First-principles data

We ran HSEsol on BaCuSi2P3 (space group P2_1/m) and found that its calculated band gap E_g is 1.07 eV.
When titanium iridium germanide (TiIrGe) (space group P-6m2) ([0001] axis strained uniaxially by -0.75%) is calculated with PET-OMat-S (machine-learned potential), the lowest zone-centre optic mode frequency (negative when imaginary) is 102.6 cm-1.